DFT results

Compound, Symmetry, Case, Theory, Remark, Result
K2PtSe2, Cmc21, -, GGA-PBEsol, -, static k value 10
K2NaLiSSe, "Pmm2, orthorhombic", +0.5% biaxial strain in the (100) plane, GGA-PBEsol, without LO-TO splitting, highest optical phonon frequency at Γ 297 cm-1
W3Si4, I4/mmm, -, HISS+SOC, -, mean atomic volume 14 Å³/atom
GaAlAs2, Pmm2, -, LDA, -, theoretical bandgap energy 0.9 eV